According to r²SCAN, the (31-2) surface of Ag2PbO2 (C2/c) (terminated by half a plane of Ag over O) has a specific surface energy of 0.46 J/m^2.

At the r²SCAN level, the (10-10) surface of Sc3Ni2RhSn3 (P-62m) (terminated by ScRhSn over Sn) shows a work function Φ of 4.27 eV.